| crystal | system | theory | remark | log10 of the zero-point-corrected reverse rate per second (at 125 °C) | log10 of the zero-point-corrected reverse rate per second (at 400 °C) |
|---|---|---|---|---|---|
| germanium dangling bond with three silicon neighbors near the interface between SiO2 and relaxed Si0.75Ge0.25(001) | 0.5 Å into the Si0.75Ge0.25 from interface 2, total charge 0, reaction: Ge• + HF → Ge-F + H | r²SCAN+rVV10 + transition-state theory with a kT/h prefactor | one path at one site in one model; the released atom ends up bonded, not free; the products have a lower arrangement; not checked against measurements | -2.6 | 4.0 |